| Compound | System | Method | Remark | Result |
|---|---|---|---|---|
| Co(CO)2 on the Al/Co-terminated (110) surface of CoAl at an initial Al(CH3) coverage of 6.6 nm⁻² | 0.91 nm² cell | rev-vdW-DF2 | this method missed its lab check on clean surfaces; the layer rearranges into a higher form than its reference, and a lower one may exist; an adsorbed state may be short-lived; a ligand is bound by another atom than usual | change in adsorption energy from the clean surface (positive if weaker) 0.28 eV |
| gaseous ZrCl3Br | name: bromotrichlorozirconium | G0W0@ωB97X-D3(BJ)//ωB97X-D3(BJ) | not checked against measurements | binding energy of occupied level 1 (counted from the highest, with levels of like energy grouped) 11.4 eV; binding energy of occupied level 2 (counted from the highest, with levels of like energy grouped) 12.1 eV; binding energy of occupied level 3 (counted from the highest, with levels of like energy grouped) 12.5 eV; binding energy of occupied level 4 (counted from the highest, with levels of like energy grouped) 13.1 eV; binding energy of occupied level 5 (counted from the highest, with levels of like energy grouped) 13.6 eV; binding energy of occupied level 6 (counted from the highest, with levels of like energy grouped) 23.9 eV |
| initially bare Ru(10-10), after adsorbing 13.1 F per nm² | removal of one surface atom as RuF4(g), 0.92 nm² cell | r2SCAN+rVV10 | not checked against measurements; an upper bound; r2SCAN+rVV10's magnetism here may be an artefact | removal energy (at the easiest site found, with any ligands taken from the surface) 5.21 eV |
| the product complex of the gas-phase silylation Co(acac)2 + Si2H6 → Co(SiH3)(acac) + SiH3OC(CH3)(CHC(CH3)(O)) | quartet; acac: acetylacetonate | ωB97X-D3(BJ) | - | entropy at 298 K and 1 bar relative to the separated reactants -151.4 J/(mol K); total Hirshfeld charge on the first reactant's atoms 0.16 e; net spin population on the first reactant's atoms 2.90 |
| hydroxylated h-La2O3(0001) slab carrying 10.0 OH groups per nm² | band of the symmetric La-O stretch of OH bonded to Hf and two La (one mode per cell) at the reacting site after the step O-H* + O-HfCl3* → (O)2HfCl2* + HCl (earlier: HfCl4 binds at O-H and loses Cl as HCl), 1.2 nm² cell | DFT-PBEsol | such values missed their lab check in r2SCAN+rVV10; one of several forms of this termination; the product may have lower forms; less sure, as it couples to atoms that were held | harmonic wavenumber 309 cm-1 |
| amorphous In-Ga-O with In:Ga = 1:5 | O atom (bonded to 3 Ga; 2.76 Å from the defect) at interstitial H (charge -1; as H on metal; nearest metals Ga at 1.5 Å, Ga at 2.7 Å, Ga at 2.9 Å, In at 3.2 Å and Ga at 3.3 Å) | LAK on r2SCAN geometries | such values missed their lab check; a learned potential made the glass; usually not the lowest form at this charge; includes a lasting rearrangement of the glass | quadrupole coupling C_Q of ¹⁷O 5.67 MHz |
| Ti(NMe2)4 adsorbed on W(110), with half a layer of O in threefold hollows (2×1) | coverage 0.88 per nm², intact | rev-vdW-DF2 | not checked against measurements; at best metastable, as a reacted form is lower in r2SCAN+rVV10 | adsorption energy (negative if bound) -1.48 eV |
| beta-Ga2O3 | Tc on Ga's site, charge +1, spin 3/2, on the Ga site with 6 O at a mean 2.00 Å, about Cs symmetry, nucleus: O with 2 Ga at 1.86 to 1.99 Å and 1 Tc at 1.97 Å, 1.97 Å from the atom with the most spin, mean of 2 alike | r2SCAN on HSE06 geometries | - | quadrupole coupling eQVzz/h of ¹⁷O 4.76 MHz; net spin on the atom (in its Voronoi cell) 0.113 electrons |